First-principles data

* ordered Sn0.5Ge0.5S0.5Se0.5, freestanding sheet, biaxially strained in plane by +2%: GGA-PBEsol (remark: doubtful) E_vac − E_VBM 4.97 eV
* HfSeTe, freestanding sheet: rVV10 E_vac − E_VBM 4.80 eV
* SnHfS4, freestanding sheet, lattice fixed to that of TiSnS4: HSEsol E_vac − E_VBM 6.79 eV
* TiS3, sheet: GGA-PBE E_vac − E_VBM 5.48 eV
* VSSe, freestanding sheet, biaxially strained in plane by +1%: BLYP (remark: doubtful) E_vac − E_VBM 5.61 eV
* PtSnHf4S12, freestanding sheet: GGA-PBEsol E_vac − E_VBM 6.31 eV
* ordered W0.5Mo0.5O3, freestanding sheet, biaxially strained in plane by -1.5%: LDA (remark: doubtful) E_vac − E_VBM 8.29 eV
* GeSe, sheet, -3% biaxial strain in its plane: LDA (remark: doubtful: the k-points may have missed a band edge, or a crossing of bands) E_vac − E_VBM 3.92 eV
* SnSc2Se4, sheet: r²SCAN (remark: doubtful) E_vac − E_VBM 6.19 eV
* zirconium disulfide, freestanding sheet, uniaxial ΔL/L0 = +1.2% along the in-plane direction orthogonal to a shortest lattice vector: LDA E_vac − E_VBM 6.38 eV
* BiSbS3, freestanding sheet, uniaxial ΔL/L0 = +0.75% along the in-plane direction orthogonal to a shortest lattice vector: HSE06@PBE (remark: doubtful) E_vac − E_VBM 6.35 eV
* hafnium diselenide, freestanding sheet, uniaxial ΔL/L0 = +0.8% along the in-plane direction orthogonal to a shortest lattice vector: LDA E_vac − E_VBM 5.58 eV
* ZrSSe, freestanding sheet: GGA-PBEsol E_vac − E_VBM 6.53 eV
* Sb2Se2Te, freestanding sheet: GGA-PBE E_vac − E_VBM 5.53 eV
* PtTiS3Se, freestanding sheet: GGA-PBE (remark: doubtful) E_vac − E_VBM 6.07 eV
* indium(I) iodide, freestanding sheet, uniaxial ΔL/L0 = +0.5% along the in-plane direction orthogonal to a shortest lattice vector: HSE06 E_vac − E_VBM 5.27 eV
* AsP, freestanding sheet, biaxially strained in plane by +0.75%: HSE06@PBE E_vac − E_VBM 4.91 eV
* Sn3TiS4Se4, freestanding sheet: revPBE (remark: doubtful) E_vac − E_VBM 5.80 eV
* ordered W0.5Mo0.5Te2, freestanding sheet: LDA E_vac − E_VBM 4.96 eV
* BiSnSbTe4, freestanding sheet: r²SCAN E_vac − E_VBM 5.00 eV
* GeSb2Te4, sheet, +0.75% biaxial strain in its plane: GGA-PBEsol (remark: doubtful) E_vac − E_VBM 4.62 eV
* SnZnCl6, freestanding sheet, lattice fixed to that of ZnGeCl6: r²SCAN E_vac − E_VBM 8.15 eV
* InSbSeTe2, sheet: GGA-PBE (remark: doubtful) E_vac − E_VBM 5.38 eV
* GeBiInTe4, freestanding sheet: MS2 (remark: doubtful) E_vac − E_VBM 5.17 eV
* BiSb3S6, freestanding sheet: optB88-vdW E_vac − E_VBM 6.46 eV
* V2S3Se, sheet, +2% biaxial strain in its plane: HSEsol (remark: doubtful: this k-mesh is coarse for a metal) E_vac − E_VBM 6.50 eV
* ordered W0.5Mo0.5Se2, freestanding sheet, uniaxial ΔL/L0 = +2.25% along the in-plane direction orthogonal to a shortest lattice vector: HSEsol E_vac − E_VBM 5.75 eV
* sodium tetrachlorobismuthate, freestanding sheet: GGA-PBEsol E_vac − E_VBM 7.49 eV
* NbReS2Te2, freestanding sheet, biaxially strained in plane by +1.2%: GGA-PBE (remark: doubtful) E_vac − E_VBM 4.27 eV
* GeSSe, sheet, +1% biaxial strain in its plane: WC (remark: doubtful) E_vac − E_VBM 6.42 eV
* Hf3Se5Te, freestanding sheet, uniaxial strain of +1.6% parallel to the shortest primitive vector: HSE06@PBE E_vac − E_VBM 5.73 eV
* silicon phosphide, freestanding sheet: GGA-PBE E_vac − E_VBM 5.76 eV